First-principles data

Formula, Case, Method, Remark, Result
pair of neutral I and Hf atoms in vacuum, "energy: CM frame, scattering: classical, potential: repulsive part, state: lowest found", scalar-relativistic r2SCAN, not checked against measurements, diffusion cross section at 100 eV 5.85 Å²; diffusion cross section at 300 eV 3.71 Å²; diffusion cross section at 1000 eV 2.09 Å²; diffusion cross section at 3000 eV 1.17 Å²
pair of neutral F and Ti atoms in vacuum, "energy: CM frame, scattering: classical, potential: repulsive part, state: lowest found", scalar-relativistic CCSD(T), not checked against measurements, diffusion cross section at 100 eV 2.17 Å²; diffusion cross section at 300 eV 1.26 Å²; diffusion cross section at 1000 eV 0.615 Å²; diffusion cross section at 3000 eV 0.255 Å²
pair of neutral Na and Co atoms in vacuum, "energy: CM frame, scattering: classical, potential: repulsive part, state: lowest found", scalar-relativistic MP2, "not checked against measurements; less sure, as one determinant describes the pair poorly", diffusion cross section at 3000 eV 0.331 Å²
an isolated pair of neutral Ti and Ba atoms, "lowest electronic state found, classical scattering by the repulsive part of the potential, by centre-of-mass energy", scalar-relativistic LDA, not checked against measurements, diffusion cross section at 100 eV 4.64 Å²; diffusion cross section at 300 eV 2.85 Å²; diffusion cross section at 1000 eV 1.47 Å²; diffusion cross section at 3000 eV 0.762 Å²
pair of neutral Li and Ne atoms in vacuum, "energy: CM frame, scattering: classical, potential: repulsive part, state: lowest found", scalar-relativistic ωB97M-V, not checked against measurements, diffusion cross section at 100 eV 1.17 Å²; diffusion cross section at 300 eV 0.467 Å²; diffusion cross section at 1000 eV 0.150 Å²; diffusion cross section at 3000 eV 0.0455 Å²
pair of neutral P and Y atoms in vacuum, "energy: CM frame, scattering: classical, potential: repulsive part, state: lowest found", scalar-relativistic ωB97M-V, not checked against measurements, diffusion cross section at 100 eV 3.97 Å²; diffusion cross section at 300 eV 2.35 Å²; diffusion cross section at 1000 eV 1.11 Å²; diffusion cross section at 3000 eV 0.528 Å²
pair of neutral Ca and Kr atoms in vacuum, "energy: CM frame, scattering: classical, potential: repulsive part, state: lowest found", scalar-relativistic LDA, not checked against measurements, diffusion cross section at 100 eV 4.39 Å²; diffusion cross section at 300 eV 2.52 Å²; diffusion cross section at 1000 eV 1.21 Å²; diffusion cross section at 3000 eV 0.585 Å²
an isolated pair of neutral Ti and Te atoms, "lowest electronic state found, classical scattering by the repulsive part of the potential, by centre-of-mass energy", scalar-relativistic PBE0, not checked against measurements, diffusion cross section at 100 eV 4.75 Å²; diffusion cross section at 300 eV 2.88 Å²; diffusion cross section at 1000 eV 1.46 Å²; diffusion cross section at 3000 eV 0.749 Å²
pair of neutral H and Ge atoms in vacuum, "energy: CM frame, scattering: classical, potential: repulsive part, state: lowest found", scalar-relativistic ωB97M-V, not checked against measurements, diffusion cross section at 100 eV 0.847 Å²; diffusion cross section at 300 eV 0.369 Å²; diffusion cross section at 1000 eV 0.132 Å²; diffusion cross section at 3000 eV 0.0414 Å²
pair of neutral S and Au atoms in vacuum, "energy: CM frame, scattering: classical, potential: repulsive part, state: lowest found", scalar-relativistic CCSD(T), not checked against measurements, diffusion cross section at 100 eV 4.08 Å²; diffusion cross section at 300 eV 2.60 Å²; diffusion cross section at 1000 eV 1.42 Å²
pair of neutral Hf and Os atoms in vacuum, "energy: CM frame, scattering: classical, potential: repulsive part, state: lowest found", scalar-relativistic r2SCAN, not checked against measurements, diffusion cross section at 100 eV 4.93 Å²; diffusion cross section at 300 eV 3.43 Å²; diffusion cross section at 1000 eV 2.11 Å²; diffusion cross section at 3000 eV 1.26 Å²
pair of neutral Mn and Ir atoms in vacuum, "energy: CM frame, scattering: classical, potential: repulsive part, state: lowest found", scalar-relativistic PBE0, not checked against measurements, diffusion cross section at 100 eV 4.00 Å²; diffusion cross section at 300 eV 2.66 Å²; diffusion cross section at 1000 eV 1.56 Å²; diffusion cross section at 3000 eV 0.864 Å²
pair of neutral Zn and Ga atoms in vacuum, "energy: CM frame, scattering: classical, potential: repulsive part, state: lowest found", scalar-relativistic r2SCAN, not checked against measurements, diffusion cross section at 100 eV 3.62 Å²; diffusion cross section at 300 eV 2.31 Å²; diffusion cross section at 1000 eV 1.25 Å²; diffusion cross section at 3000 eV 0.630 Å²
pair of neutral Cl and Ir atoms in vacuum, "energy: CM frame, scattering: classical, potential: repulsive part, state: lowest found", scalar-relativistic Hartree-Fock, not checked against measurements, diffusion cross section at 100 eV 4.10 Å²; diffusion cross section at 300 eV 2.60 Å²; diffusion cross section at 1000 eV 1.42 Å²; diffusion cross section at 3000 eV 0.727 Å²
pair of neutral Be and O atoms in vacuum, "energy: CM frame, scattering: classical, potential: repulsive part, state: lowest found", scalar-relativistic CCSD(T), not checked against measurements, diffusion cross section at 100 eV 1.09 Å²; diffusion cross section at 300 eV 0.461 Å²; diffusion cross section at 1000 eV 0.160 Å²
an isolated pair of neutral Ag and Re atoms, "lowest electronic state found, classical scattering by the repulsive part of the potential, by centre-of-mass energy", scalar-relativistic PBE0, not checked against measurements, diffusion cross section at 100 eV 5.18 Å²; diffusion cross section at 300 eV 3.40 Å²; diffusion cross section at 1000 eV 2.01 Å²; diffusion cross section at 3000 eV 1.14 Å²